Calculated properties

C_ad on Mo(321); rev-vdW-DF2 (remark: this method missed its lab check); formation energy ΔE_f with respect to gaseous CH4 and H2 0.99 eV
Cu (Fm-3m), cleavage through a sheet of Hf on Cu sites in the (111) plane, 4.52 Hf per nm² or 1 per 4 primitive cells of the plane, neutral cell, cut between atomic planes 2.06 Å apart; r2SCAN; cohesive stress at a rigid separation of 2.2 Å 3.50 GPa
the aqueous equilibrium [Zn(H2O)6]²⁺ + CH4N2S ⇌ [Zn(CH4N2S)(H2O)5]²⁺ + H2O, ligand, in any protonation state: thiourea; LC-ωPBE-D3(BJ)/SMD//B3LYP-D4 with no outer waters (remark: the same calculation in ωB97M-V/SMD missed its lab check; the method's mean absolute error on like measurements is 8.8 log units); lg K for complex formation at 25 °C 0.8
electron-attachment-induced cleavage of vapor-phase TaF3(OH) into neutral TaF2(OH) and the atomic fluorine anion; B2GP-PLYP-D3(BJ)//ωB97X-D3(BJ) (remark: not checked against measurements); reaction threshold energy from thermochemistry at 0 K 2.36 eV
shorted capacitor of monoclinic (P21/c) ZrO2 (001) between Si-ended CoSi2(001) electrodes, 8 cation planes thick, clamped to the polar phase's lattice, twofold axis a along the polar phase's long axis, fluorite-type CoSi2 strained to fit the film, abrupt single-domain model; HSE06 band edges on the r²SCAN+rVV10 line-up (remark: this method missed its lab check); electron barrier height averaged over both interfaces 1.07 eV; mean VBO of the two electrode interfaces (E_F − E_V) 4.27 eV
diamond cubic Si, indium–oxygen complex (In_{Si}–O_{i}), charge +1, Cs symmetry, local vibrational mode: the 2nd highest of 2, mainly a stretch of Si-O; r2SCAN (remark: the structure may be metastable in r2SCAN); harmonic ¹⁶O → ¹⁸O isotope shift for the defect O atom -5.1 1/cm
polar orthorhombic (Pca21) ZrO2 with La on 6.25% of the cation sites and Nb on 6.25% of the cation sites, (001) film at 0% biaxial strain, one quasi-random Zr28La2Nb2O64 cell; PBEsol (remark: not checked against measurements); one third of the trace of the static dielectric tensor at fixed strain 29.3; out-of-plane static relative permittivity of the film, strain-clamped 31.2; average high-frequency dielectric constant ε_∞ 5.60; static dielectric constant for E ∥ a (long axis), clamped cell 24.4; κ along b (static, fixed strain) 32.2; static k value along the polar c axis at fixed strain 31.2
F-doped silicon oxide (SiOF) with 7 at.% F (amorphous Si36F8O68 model), one Cl2 molecule; PBE0-D3(BJ) on r²SCAN+rVV10 geometries (remark: not checked against measurements; the glass is a bond-switching model); incorporation energy at the lowest-energy site (relative to the isolated gas species, negative if bound, median of 5 supercells) -0.43 eV
amorphous In-Ga oxide (In:Ga = 1:1), O atom (bonded to 1 In and 2 Ga; 3.41 Å from the defect) at an O vacancy (charge +2; the missing O was bonded to 1 In and 2 Ga; nearest metals Ga at 2.3 Å, Ga at 2.3 Å, Ga at 2.6 Å, Ga at 2.8 Å and In at 3.1 Å); r2SCAN (remark: not checked against measurements; a learned potential made the glass; without the cell's charged background, about 0.2 eV higher per unit of positive charge; with the core hole its sign may differ); initial-state O 1s core-level shift (CLS) from the mean O binding energy in the defect-free film 0.12 eV; initial-state O 1s core-level shift (CLS) from the same atom's binding energy in the pristine structure -0.14 eV
one vanadium atom on an unsupported, defect-free monolayer of 1T-PtSe2; r²SCAN+rVV10 (remark: not checked against measurements; a trap on the path costs more to leave); through-plane migration barrier across the sheet from the landing site 0.27 eV
one Rh atom on suspended single-layer 1H-MoS2 containing one Mo vacancy, adsorbed state, relaxed; r²SCAN+rVV10 (remark: this method missed its lab check); magnitude of z relative to the sheet midplane 2.35 Å
H-transfer step from adsorbed CH3CNCH to the Ir(111) surface, CH3CNCH* → CH2CNCH* + H*; rev-vdW-DF2 (remark: this method missed its lab check); energy barrier for the surface reaction from the adsorbed initial state 0.57 eV